Within DFT-PBEsol, a 3-atom W cluster on bare RuAl(110) (unreacted with the surface) (remark: the same calculation in r2SCAN+rVV10 missed its lab check) is found to have an energy of the heaped or upright form less the flat-lying form of 2.38 eV.
Within harmonic transition-state theory on rev-vdW-DF2, the Langmuir–Hinshelwood step H2* + F* → HF* + H* on the (0001) surface of Ru precovered with 11.8 F per nm² (A = 1.02 nm²) (remark: this method missed its lab check on clean surfaces' barriers; an adsorbed state may be short-lived) is found to have a log10 of the backward rate constant in s⁻¹ (300 °C, per site at unit coverages) of -2.5.